Calculated properties

| Compound | System | Method | IP [eV] |
|---|---|---|---|
| ordered W0.5Mo0.5S2 | two-dimensional (2D) nanosheet, uniaxial strain of +2% in the sheet plane, transverse to the shortest primitive vector, no Poisson relaxation | HSE06@PBE | 5.95 |